Simulation summary

PBE+D3(BJ) run on AgNaSe (space group P4/nmm) (remark: without LO-TO splitting) finished: maximum zone-center phonon frequency (no LO-TO splitting) = 188 1/cm